{"formula": "Cs₂PdTeSe", "sg": "No. 26", "xc": "r²SCAN+D3(BJ)", "me* [m₀]": 0.75}
{"formula": "LaY₃Ni₄O₁₀", "sg": "No. 6", "xc": "r²SCAN", "me* [m₀]": 2.24}
{"formula": "CuAsF₅", "sg": "No. 15", "xc": "r²SCAN+D3(BJ)", "remark": "not the ground state; doubtful", "me* [m₀]": 2.91}
{"formula": "SiGeS4", "sg": "I41/a", "xc": "MS2", "me* [m₀]": 0.41}